Calculated properties

Formula, Symmetry, Method, B_0 [GPa]
BaIrGe₃, Cmcm, r²SCAN, 71